{"formula": "Mg at the Σ19 (116)[1-10] STGB in bcc Mo", "case": "replacing Mo at the most open boundary site, coverage of one solute atom per 0.61 nm²", "xc": "r²SCAN", "remark": "this method missed its lab check", "impurity segregation energy with respect to the substitutional position in bulk Mo (negative = attractive) [eV]": -0.99}
{"formula": "Bi segregant at the N-terminated Mo(110)/TiN(111) coincidence interface", "case": "one solute per 0.98 nm² of interface, lattice-matched at 14:13 surface cells with a 0.8° twist, mismatch strain of 0.2% and -2.7% taken up by TiN", "xc": "r²SCAN", "remark": "not checked against measurements; an idealized interface, with no sites tried inside the TiN", "E_seg,min (from a bulk Mo substitutional site, negative if bound) [eV]": -0.61}
{"formula": "Hf at the coincidence interface of Mo(110) with Al-terminated α-Al2O3(0001)", "case": "one solute atom per 0.77 nm², matched at 11:4 surface cells, rotated by 7.1°, Al2O3 strained by 2.4% and -3.9%", "xc": "r²SCAN", "remark": "not checked against measurements; an idealized interface, with no sites tried inside the Al2O3; the cell's two interfaces act on each other across the thin layer", "E_seg,min (from a bulk Mo substitutional site, negative if bound) [eV]": -2.00}
{"formula": "Re at the Mo(110)/Ti(0001) coincidence interface", "case": "substitution at the most compressed Mo site, one solute atom every 1.05 nm², surface cells coinciding 15:14, rotation angle 0.4°, Ti strained 1.4%/-0.6%", "xc": "r²SCAN", "remark": "not checked against measurements; an idealized interface, with no sites tried inside the Ti; the partner has distorted; a lower, rearranged form isn't counted; may depend strongly on the coverage", "impurity segregation energy with respect to the substitutional position in bulk Mo (negative = attractive) [eV]": -0.09}
{"formula": "interfacial Co at coincident Mo(110)/w-AlN(000-1) (N-terminated)", "case": "one solute per 0.84 nm² of interface, lattice-matched at 6:5 surface cells with a 19.5° twist, mismatch strain of 1.4% and -0.6% taken up by AlN", "xc": "GGA-PBEsol", "remark": "not checked against measurements; an idealized interface, with no sites tried inside the AlN", "E_seg,min (from a bulk Mo substitutional site, negative if bound) [eV]": -0.44}
{"formula": "Bi at the coincidence interface of Mo(110) with O-terminated α-quartz SiO2(0001)", "case": "one solute atom per 1.19 nm², matched at 17:6 surface cells, rotated by 4.7°, SiO2 strained by -0.9% and -4.3%", "xc": "RPBE", "remark": "not checked against measurements; an idealized interface, with no sites tried inside the SiO2; the partner has distorted", "E_seg,min (from a bulk Mo substitutional site, negative if bound) [eV]": -1.64}
{"formula": "Ni at the coincidence interface of Mo(110) with bcc Ta(110)", "case": "substituting on the most compressed Mo site, one solute atom per 0.63 nm², matched at 9:8 surface cells, rotated by 19.5°, Ta strained by 1.1% and 1.1%", "xc": "r²SCAN", "remark": "not checked against measurements; an idealized interface, with no sites tried inside the Ta; an atom of the conductor has entered the other material", "impurity segregation energy with respect to the substitutional position in bulk Mo (negative = attractive) [eV]": 0.21}
{"formula": "interfacial Zr in the Mo(110)/Ta-TaN(0001) coincidence interface (Ta-terminated TaN, WC structure type)", "case": "most open Mo site, solute density 1/1.05 nm⁻², coincidence cell 15:14, twist 0.4°, ε(TaN) = 1.4%, -0.7%", "xc": "r²SCAN", "remark": "not checked against measurements; an idealized interface, with no sites tried inside the TaN", "impurity segregation energy with respect to the substitutional position in bulk Mo (negative = attractive) [eV]": 0.13}
{"formula": "Fe segregant at the coincidence interface between Mo(110) and β-Si₃N₄(0001)", "case": "one solute per 1.05 nm² of interface, lattice-matched at 15:2 surface cells with a 19.5° twist, mismatch strain of 3.6% and 1.5% taken up by Si₃N₄", "xc": "RPBE", "remark": "not checked against measurements; an idealized interface, with no sites tried inside the Si3N4", "E_seg,min (from a bulk Mo substitutional site, negative if bound) [eV]": -0.94}